formula & case & theory & remark & ¹⁷O quadrupolar coupling constant C_Q [MHz] \\
\hline
amorphous InGaO_x (In/Ga = 1/5) & O atom (bonded to 3 Ga; to 2 Ga without the defect; 3.75 Å from the defect) at interstitial H (charge -1; as a hydroxyl; nearest metals Ga at 2.5 Å, Ga at 2.5 Å, Ga at 2.6 Å, Ga at 2.6 Å and Ga at 2.9 Å) & HSE06 on r2SCAN geometries & such values missed their lab check; a learned potential made the glass; metals trap two of the electrons, and in HSE06 such forms are almost never as stable as charge +1; includes a lasting rearrangement of the glass; the sign means little, as η is near 1 & -5.23 \\
amorphous phase of In-Ga-Zn-O with 2:1:2 cation stoichiometry & O atom (bonded to 1 In and 3 Zn at 1.93 to 2.21 Å), defect-free, quenched sample 5 & LAK on r2SCAN geometries & such values missed their lab check; a learned potential made the glass & 1.68 \\